Computed values

We ran HSE06 + SOC on negative charge carriers (e⁻) in Ga2SrSb2O7 (R32) and found that its S at carrier concentration 1e+18 cm⁻³ and T = 300 K is -609 uV/K, its S at carrier concentration 1e+19 cm⁻³ and T = 300 K is -411 uV/K, its S at carrier concentration 1e+20 cm⁻³ and T = 300 K is -213 uV/K and its S at carrier concentration 1e+21 cm⁻³ and T = 300 K is -45 uV/K.
We ran HSE06 + SOC on negative charge carriers (e⁻) in ZnSb2F8 (C2/m) and found that its S at carrier concentration 1e+18 cm⁻³ and T = 300 K is -608 uV/K, its S at carrier concentration 1e+19 cm⁻³ and T = 300 K is -411 uV/K, its S at carrier concentration 1e+20 cm⁻³ and T = 300 K is -225 uV/K and its S at carrier concentration 1e+21 cm⁻³ and T = 300 K is -98 uV/K.